formula, case, functional, remark, result
"clean (2×2) adatom-reconstructed Si(111) surface, with rest atoms, after uptake of 5.2 I atoms/nm²", "reaction I(g) → I(surface), 1.53 nm² cell", rev-vdW-DF2//r2SCAN+rVV10, "r2SCAN+rVV10 missed its lab check on metals; a rebuilt layer, which a real surface needn't reach", mean differential reaction energy over the range from zero to this coverage -2.93 eV
"rearranged form of α-cristobalite SiO2(101) with NH2, after adsorbing 2.5 HCl per nm²", "reaction HCl(g) → HCl(surface, split or whole), 1.63 nm² cell", RPBE//r2SCAN+rVV10, "not checked against measurements; the surface is metastable, as it has a lower form", mean differential reaction energy over the range from zero to this coverage -0.64 eV; interval-averaged reaction energy (coverage from 1.2/nm² to the current coverage) -0.75 eV
"initially bare α-Al2O3(0001), after replacing 2.9 O per nm² by S", "reaction O(surface) + H2S(g) → S(surface) + H2O(g), 1.37 nm² cell", rev-vdW-DF2//r2SCAN+rVV10, "not checked against measurements; a rebuilt layer, which a real surface needn't reach", mean differential reaction energy over the range from zero to this coverage 0.57 eV; interval-averaged reaction energy (coverage from 0.7/nm² to the current coverage) 0.19 eV
restructured bare (001) surface of monoclinic ZrO₂ following exchange of 2.8 oxygen atoms per nm² for 2 F apiece, "reaction O(surface) + F2(g) → 2 F(surface) + 1/2 O2(g), 1.07 nm² cell", r2SCAN+rVV10, not checked against measurements, mean differential reaction energy over the range from zero to this coverage -5.99 eV
"initially bare rutile GeO2(110), after replacing 1.9 O per nm² by S", "reaction O(surface) + H2S(g) → S(surface) + H2O(g), 1.07 nm² cell", r2SCAN+rVV10, not checked against measurements; sensitive to the slab's thickness, mean differential reaction energy over the range from zero to this coverage 0.05 eV; interval-averaged reaction energy (coverage from 0.9/nm² to the current coverage) 0.10 eV
"GaN(0001), with OH on three in four of the top Ga atoms and H2O on the rest, after adsorbing 7.6 HCl per nm²", "reaction HCl(g) → HCl(surface, split or whole), 1.05 nm² cell", HSE06//r2SCAN+rVV10, "not checked against measurements; a rebuilt layer, which a real surface needn't reach; the polar slab has an unscreened field; the starting surface has a lower form", mean differential reaction energy over the range from zero to this coverage -1.11 eV; interval-averaged reaction energy (coverage from 5.7/nm² to the current coverage) -0.78 eV
"(2×2)-O/Ir(111) (¼ ML, fcc hollow) after adsorption of 11.8 F per nm²", "reaction HF(g) → F(surface) + 1/2 H2(g), 1.02 nm² cell", rev-vdW-DF2//r2SCAN+rVV10, "r2SCAN+rVV10 missed its lab check; a rebuilt layer, which a real surface needn't reach; r2SCAN+rVV10's magnetism here may be an artefact", mean differential reaction energy over the range from zero to this coverage 0.58 eV
"N adsorbed on clean Ru(101̄0), coverage 17.4 nm⁻²", "reaction N(g) → N(surface), 0.92 nm² cell", RPBE//r2SCAN+rVV10, "r2SCAN+rVV10 missed its lab check; a rebuilt layer, which a real surface needn't reach; r2SCAN+rVV10's magnetism here may be an artefact", mean differential reaction energy over the range from zero to this coverage -4.76 eV
"N adsorbed on clean Al(100), coverage 18.9 nm⁻²", "reaction N(g) → N(surface), 1.27 nm² cell", rev-vdW-DF2//r2SCAN+rVV10, "r2SCAN+rVV10 missed its lab check; a rebuilt layer, which a real surface needn't reach", mean differential reaction energy over the range from zero to this coverage -7.46 eV
"S adsorbed on clean Ag(111), coverage 4.6 nm⁻²", "reaction S(g) → S(surface), 0.86 nm² cell", RPBE//r2SCAN+rVV10, "r2SCAN+rVV10 missed its lab check; a rebuilt layer, which a real surface needn't reach", mean differential reaction energy over the range from zero to this coverage -3.09 eV
clean hexagonal La₂O₃(0001) surface after substitution of 7.5 O nm⁻² by 2 F each, "reaction O(surface) + F2(g) → 2 F(surface) + 1/2 O2(g), 1.20 nm² cell", r2SCAN+rVV10, "not checked against measurements; a rebuilt layer, which a real surface needn't reach", mean differential reaction energy over the range from zero to this coverage -6.60 eV
"Ge(100)-(2×1), with one H on each dimer atom, after adsorbing 3.1 O per nm²", "reaction H2O(g) → O(surface) + H2(g), 1.28 nm² cell", RPA@PBEsol//r2SCAN+rVV10, "r2SCAN+rVV10 missed its lab check on metals; a rebuilt layer, which a real surface needn't reach", mean differential reaction energy over the range from zero to this coverage -0.17 eV
"reconstructed fluorinated rutile TiO₂(110) with terminal and bridging F, after replacing 3.5 O per nm² by 2 F each", "reaction O(surface) + 2 HF(g) → 2 F(surface) + H2O(g), 1.15 nm² cell", RPBE//r2SCAN+rVV10, "not checked against measurements; a rebuilt layer, which a real surface needn't reach; sensitive to the slab's thickness", mean differential reaction energy over the range from zero to this coverage -0.89 eV; interval-averaged reaction energy (coverage from 2.6/nm² to the current coverage) -0.79 eV
4H-SiC(0001)–H (one H per topmost Si) after Br substitution at 9.2 sites per nm², "reaction H(surface) + HBr(g) → Br(surface) + H2(g), 0.98 nm² cell", r2SCAN+rVV10, "this method missed its lab check on metals; a rebuilt layer, which a real surface needn't reach; on the hexagonally stacked one of this polytype's two terraces", mean differential reaction energy over the range from zero to this coverage -0.33 eV; interval-averaged reaction energy (coverage from 6.1/nm² to the current coverage) 0.49 eV
"I-covered (11.5 per nm²) rearranged C54-TiSi₂(001), starting from the bare surface", "reaction I(g) → I(surface), 1.57 nm² cell", RPBE//r2SCAN+rVV10, "not checked against measurements; a rebuilt layer, which a real surface needn't reach", mean differential reaction energy over the range from zero to this coverage -1.72 eV
"GaAs (110) surface, bare before adsorption, with 4.4 × 10¹⁴ Cl atoms/cm² adsorbed", "reaction 1/2 Cl2(g) → Cl(surface), 1.35 nm² cell", HSE06//r2SCAN+rVV10, "r2SCAN+rVV10 missed its lab check on metals; a rebuilt layer, which a real surface needn't reach", interval-averaged reaction energy (coverage from 3.0/nm² to the current coverage) -1.51 eV
"hydroxylated tetragonal SrTiO₃(001) surface with SrO termination in reconstructed form, carrying OH that bridge two Sr and lattice OH, after 3.3 HF per nm² have adsorbed", "reaction HF(g) → HF(surface, split or whole), 1.21 nm² cell", RPBE//r2SCAN+rVV10, not checked against measurements, mean differential reaction energy over the range from zero to this coverage -1.24 eV; interval-averaged reaction energy (coverage from 1.7/nm² to the current coverage) -1.19 eV
"diamond(111), with one H on each top C atom, after replacing 18.3 H per nm² by F", "reaction H(surface) + HF(g) → F(surface) + H2(g), 0.88 nm² cell", HSE06//r2SCAN+rVV10, r2SCAN+rVV10 missed its lab check on metals, mean differential reaction energy over the range from zero to this coverage 1.37 eV; interval-averaged reaction energy (coverage from 13.7/nm² to the current coverage) 1.85 eV
"restructured amorphous Si₃N₄ surface with F and NH, F-substituted at 3.4 N per nm² (3 F per N)", "reaction N(surface) + 3 HF(g) → 3 F(surface) + NH3(g), 1.16 nm² cell", HSE06//r2SCAN+rVV10, "not checked against measurements; a rebuilt layer, which a real surface needn't reach; its edge-sharing tetrahedra may be unusually reactive; one patch of a glass that a learned potential made", interval-averaged reaction energy (coverage from 2.6/nm² to the current coverage) -2.78 eV
"F adsorbed on clean Rh(100), coverage 0.9 nm⁻²", "reaction F(g) → F(surface), 1.15 nm² cell", RPBE//r2SCAN+rVV10, r2SCAN+rVV10 missed its lab check, mean differential reaction energy over the range from zero to this coverage -3.48 eV
"initially bare W(110), after adsorbing 3.5 I per nm²", "reaction HI(g) → I(surface) + 1/2 H2(g), 0.85 nm² cell", r2SCAN+rVV10, this method missed its lab check, mean differential reaction energy over the range from zero to this coverage -2.68 eV
"initially bare Nb(110), after adsorbing 4.3 H per nm²", "reaction H(g) → H(surface), 0.92 nm² cell", RPBE//r2SCAN+rVV10, r2SCAN+rVV10 missed its lab check, mean differential reaction energy over the range from zero to this coverage -3.12 eV
"fluorinated monoclinic HfO2(001), with 7.6 bridging F per nm², after replacing 3.8 O per nm² by 2 F each", "reaction O(surface) + F2(g) → 2 F(surface) + 1/2 O2(g), 1.05 nm² cell", r2SCAN+rVV10, not checked against measurements; the starting surface has a lower form, mean differential reaction energy over the range from zero to this coverage -5.00 eV
"InP (110) surface, bare before adsorption, with 12.2 × 10¹⁴ Cl atoms/cm² adsorbed", "reaction 1/2 Cl2(g) → Cl(surface), 1.47 nm² cell", HSE06//r2SCAN+rVV10, "r2SCAN+rVV10 missed its lab check on metals; a rebuilt layer, which a real surface needn't reach", interval-averaged reaction energy (coverage from 10.9/nm² to the current coverage) -1.21 eV
"Cl-covered buckled-dimer Si₀.₅Ge₀.₅(100)-p(2×2) (3.3 Cl per nm², starting from the bare surface)", "reaction HCl(g) → Cl(surface) + 1/2 H2(g), 1.23 nm² cell", RPBE//r2SCAN+rVV10, r2SCAN+rVV10 missed its lab check on metals; one random arrangement of the alloy, mean differential reaction energy over the range from zero to this coverage -1.26 eV
"AlN(10-10), with one NH2 on each top Al and one H on each top N, after replacing 2.2 NH2 per nm² by Br", "reaction NH2(surface) + HBr(g) → Br(surface) + NH3(g), 0.93 nm² cell", r2SCAN+rVV10, not checked against measurements, mean differential reaction energy over the range from zero to this coverage -0.94 eV; interval-averaged reaction energy (coverage from 1.1/nm² to the current coverage) -0.91 eV
"S adsorbed on clean Mo(211), coverage 6.2 nm⁻²", "reaction 1/2 S2(g) → S(surface), 0.97 nm² cell", r2SCAN+rVV10, this method missed its lab check; r2SCAN+rVV10's magnetism here may be an artefact, mean differential reaction energy over the range from zero to this coverage -3.70 eV; interval-averaged reaction energy (coverage from 4.1/nm² to the current coverage) -3.45 eV
"fluorinated MgO(111), with 13.1 bridging F per nm², after adsorbing 1.1 HF per nm²", "reaction HF(g) → HF(surface, split or whole), 0.92 nm² cell", RPBE//r2SCAN+rVV10, not checked against measurements, mean differential reaction energy over the range from zero to this coverage -0.02 eV
"O adsorbed on clean Au(111), coverage 6.9 nm⁻²", "reaction O(g) → O(surface), 0.87 nm² cell", RPBE//r2SCAN+rVV10, "r2SCAN+rVV10 missed its lab check; a rebuilt layer, which a real surface needn't reach", mean differential reaction energy over the range from zero to this coverage -2.64 eV
"HfN (100) surface, bare before adsorption, with 7.4 × 10¹⁴ F atoms/cm² adsorbed", "reaction F(g) → F(surface), 0.81 nm² cell", r2SCAN+rVV10, not checked against measurements; r2SCAN+rVV10's magnetism here may be an artefact, mean differential reaction energy over the range from zero to this coverage -6.21 eV
"initially bare monoclinic WO3(001), after replacing 2.8 O per nm² by S", "reaction O(surface) + H2S(g) → S(surface) + H2O(g), 1.08 nm² cell", HSE06//r2SCAN+rVV10, not checked against measurements, mean differential reaction energy over the range from zero to this coverage 0.13 eV; interval-averaged reaction energy (coverage from 1.8/nm² to the current coverage) 0.14 eV